{"compound": "trigonal Hf2ZrRh3", "space_group": "P-3m1, #164", "method": "r2SCAN", "V/N [A^3/atom]": 17}
{"compound": "orthorhombic La5Ge2Te2", "space_group": "Cmce, #64", "method": "r2SCAN+rVV10", "V/N [A^3/atom]": 31}
{"compound": "ReH2Cl6", "space_group": "C2/c", "method": "r2SCAN+rVV10", "V/N [A^3/atom]": 22}
{"compound": "AgBS2O8", "space_group": "P4/ncc", "method": "r2SCAN", "V/N [A^3/atom]": 11}
{"compound": "orthorhombic Ni3AuN", "space_group": "Cmmm, #65", "method": "r2SCAN", "V/N [A^3/atom]": 11}
{"compound": "monoclinic CaIrBr6", "space_group": "C2/m, #12", "method": "r2SCAN+rVV10", "V/N [A^3/atom]": 33}
{"compound": "monoclinic PbMn5Cl12", "space_group": "C2/m, #12", "method": "r2SCAN+U+rVV10", "V/N [A^3/atom]": 24}
{"compound": "monoclinic SrF4", "space_group": "C2/m, #12", "method": "r2SCAN", "V/N [A^3/atom]": 14}
{"compound": "hexagonal LiAuAl", "space_group": "P63/mmc, #194", "method": "r2SCAN", "V/N [A^3/atom]": 16}
{"compound": "rhombohedral Li4Y3UTe8", "space_group": "R-3m, #166", "method": "r2SCAN+rVV10", "V/N [A^3/atom]": 29}
{"compound": "tetragonal Rb2TiI2Cl4", "space_group": "I4/mmm, #139", "method": "r2SCAN+rVV10", "V/N [A^3/atom]": 32}
{"compound": "orthorhombic Ir8PdZnB6", "space_group": "Pmmm, #47", "method": "r2SCAN", "V/N [A^3/atom]": 12}
{"compound": "La5GeBi2", "space_group": "Pnma", "method": "r2SCAN+rVV10", "V/N [A^3/atom]": 33}
{"compound": "Ni5Cu2Zn", "space_group": "I4/mmm", "method": "r2SCAN", "V/N [A^3/atom]": 11}
{"compound": "tetragonal BaSrBiInO6", "space_group": "P42/nnm, #134", "method": "r2SCAN", "V/N [A^3/atom]": 15}
{"compound": "orthorhombic Ti4NbZn3", "space_group": "Pmmm, #47", "method": "r2SCAN", "V/N [A^3/atom]": 16}
{"compound": "triclinic NiMo6Se8", "space_group": "P1, #1", "method": "r2SCAN", "V/N [A^3/atom]": 21}
{"compound": "monoclinic Ag2TcO2F4", "space_group": "C2/m, #12", "method": "r2SCAN", "V/N [A^3/atom]": 14}
{"compound": "rhombohedral Cu3CrTe3S", "space_group": "R3m, #160", "method": "r2SCAN", "V/N [A^3/atom]": 24}
{"compound": "trigonal Cs3SrPu2Br9", "space_group": "P-3m1, #164", "method": "r2SCAN+rVV10", "V/N [A^3/atom]": 41}
{"compound": "tetragonal Fe2Pd3Cu", "space_group": "P4/mmm, #123", "method": "r2SCAN", "V/N [A^3/atom]": 14}
{"compound": "orthorhombic RbIn2CrF6", "space_group": "Pnnm, #58", "method": "r2SCAN+U", "V/N [A^3/atom]": 19}
{"compound": "CsPuVI6", "space_group": "P312", "method": "r2SCAN+U+rVV10", "V/N [A^3/atom]": 48}
{"compound": "Na2S2O6·2H2O", "space_group": "Pnma", "method": "r2SCAN", "V/N [A^3/atom]": 11}
{"compound": "tetragonal La2Ag3AuZn4", "space_group": "P-4m2, #115", "method": "r2SCAN", "V/N [A^3/atom]": 21}
{"compound": "triclinic CuNi2Ti3(PO4)6", "space_group": "P1, #1", "method": "r2SCAN+U", "V/N [A^3/atom]": 12}
{"compound": "orthorhombic Sr3MgMn2O7", "space_group": "Pmm2, #25", "method": "r2SCAN+U", "V/N [A^3/atom]": 13}
{"compound": "monoclinic Sc4Pd3Au2", "space_group": "C2/m, #12", "method": "r2SCAN", "V/N [A^3/atom]": 18}
{"compound": "cubic TiMo2Al", "space_group": "F-43m, #216", "method": "r2SCAN", "V/N [A^3/atom]": 16}
{"compound": "orthorhombic Na3NbS4", "space_group": "Fdd2, #43", "method": "r2SCAN", "V/N [A^3/atom]": 24}
{"compound": "monoclinic Ca2Cu2Au", "space_group": "C2/m, #12", "method": "r2SCAN", "V/N [A^3/atom]": 22}
{"compound": "Cs2NaTmBr6 elpasolite", "method": "r2SCAN+rVV10", "V/N [A^3/atom]": 35}